LDA predicts that a neutral Se vacancy defect (site 2 of 6) in a sheet of Bi3SbSe6 (20-site supercell) (remark: doubtful) has an electron affinity of 4.92 eV.
HSE06 gives a 2D slab of ScSbSe2Te a calculated band gap of 1.06 eV.
HSE06@PBE gives In2AlP3(010) (Cc) (slab thickness = 12.2 Å) a calculated smallest direct gap of 2.268 eV.
PBEsol predicts that a 2D slab of Janus PtSSe (P3m1) (5-layer) (remark: doubtful) has a density of states within about 0.2 eV of the Fermi level of 0.168 states/eV per atom.
LDA predicts that ordered Sn0.25Si0.75 (P21/m) has a formation energy of 0.15 eV/atom.
rSCAN gives Pt2Si3(0001) (P63/mmc) (slab thickness = 12.1 Å) a density of states within about 0.2 eV of the Fermi level of 0.287 states/eV per atom.
rev-vdW-DF2 gives SnPtS4 (C2/m) a formation energy of -0.51 eV/atom.
PBEsol gives Mn2NiSi (I-4m2) (remark: doubtful) a lattice constant a of 3.564 Å, a lattice constant c of 6.813 Å, a density of 7.547 g/cm³, a mean distance to the nearest neighbour of 2.465 Å and a shortest distance between two atoms of 2.465 Å.
SevenNet-0 (machine-learned potential) gives Li3AgC2O6 (P1) a formation energy of -1.61 eV/atom.
PBE gives a sheet of TaAsBr (remark: doubtful) a density of states within about 0.4 eV of the Fermi level of 0.686 states/eV per atom.
optB86b-vdW+U gives a 2D slab of SnCuO2 (P4mm) (1 layer thick) (remark: doubtful) a density of states within about 0.2 eV of the Fermi level of 0.320 states/eV per atom.
PBE predicts that Hf3Sb(0001) (P63/mmc) (slab thickness = 5.1 Å) has a mean distance to the nearest neighbour of 3.003 Å, a distance between the film's outermost nuclei of 3.096 Å and a shortest distance between two atoms of 2.958 Å.
PET-OMat-S (machine-learned potential) gives double perovskite LiLa2RuO6(010) (slab thickness = 5.8 Å) (remark: not the ground state) a surface energy of 1.05 J/m2.
PBE gives L10 MnGa a lattice constant a of 2.717 Å, a lattice constant c of 3.656 Å, a density of 7.673 g/cm³, a mean distance to the nearest neighbour of 2.652 Å and a shortest distance between two atoms of 2.652 Å.
MACE-MPA-0 (machine-learned potential) gives neutral C on the N site in Hf4C3N (Pm-3m) (32-site supercell, all Δμ = 0 relative to the elemental phases) a formation energy of 2.13 eV.
HSE06 gives SnGeSb2Te5 (Cm) a calculated band gap of 0.00 eV.
HSE06+D3(BJ) gives CdZn2SSe2(010) (Cm) (slab thickness = 6.1 Å) an ionization energy of 6.39 eV.
LDA gives rutile VO2(100) (P42/mnm) (slab thickness = 4.6 Å) (remark: doubtful: it includes the strain energy of another functional's geometry) a surface energy of 1.19 J/m2.
HSE06@PBE gives wurtzite MgTe(10-10) (slab thickness = 4.0 Å) an electron affinity of 2.65 eV.
PET-MAD-S 1.6 (machine-learned potential) gives LiNiO6I (P312) an elastic constant C44 of 13.59 GPa and a Poisson's ratio (Hill average) of 0.279.
r²SCAN+rVV10 gives I substituting for Te in HfZrSe2Te2 (P2/m) (substitution level 1/8) a density of states within about 0.4 eV of the Fermi level of 0.279 states/eV per atom.
WC gives KAlMo2O8(10-10) (P-3m1) (slab thickness = 9.7 Å) (remark: doubtful: it includes the strain energy of another functional's geometry) a surface energy of 2.07 J/m2.
PBEsol predicts that KNaGa3 (I4/mmm) has a calculated band gap of 0.00 eV.
r2SCAN gives Ti2IrNiGe2 (Pmn21) a volume of 14.6 Å³/atom.
rev-vdW-DF2 gives a neutral N vacancy defect (site 7 of 8) in ScB7N8 (Cm) (48-site supercell) (remark: doubtful) a net spin moment of the cell of 0.994 μB.
PBE predicts that a neutral Zr vacancy defect (site 2 of 2) in ordered Hf0.25Zr0.75O2 (P-42m) (24-site supercell) has a net spin moment of the cell of 4 μB and a largest spin moment on one atom of 0.575 μB.
PBE gives cristobalite-type GeO2(001) (P41212) (slab thickness = 5.5 Å) a surface energy of 1.43 J/m2.
revPBE predicts that Pb4Sn2S4TeSe (C2) (remark: doubtful: it includes the strain energy of another functional's geometry) has a formation energy of -0.38 eV/atom.
PBE+D3 predicts that LiZn (Pm-3m) (remark: doubtful: it includes the strain energy of another functional's geometry) has a formation energy of -0.20 eV/atom.
PBE gives MnAu2(001) (I4/mmm) (slab thickness = 8.6 Å) a net magnetic moment of 1.45 μB/atom.
PBE predicts that TiNiSi4(11-20) (R-3m) (slab thickness = 3.7 Å) has a density of states within about 0.2 eV of the Fermi level of 0.510 states/eV per atom.
r2SCAN predicts that Cs3P2Br7Cl2 (Cm) has a volume of 33.7 Å³/atom.